Calculated properties

Task: estimate the ωB97M-V/SMD//B3LYP-D4 result for NH4⁺-assisted Ge–Si cleavage by aqueous HF2⁻ in the GeH(OH)2-SiH3 model of SiGe (associative alternative to the most favorable pathway found, 1 M etchant as a preformed complex, 3 added explicit waters) (remark: this method missed its lab check; rough, as a constrained structure stands in for a saddle; ωB97M-V's barriers for Ge and SiGe are far above those from measured etch rates).
Answer: effective activation Gibbs energy at 25 °C (maximum rise above the lowest preceding minimum, reactants included) 153.1 kJ/mol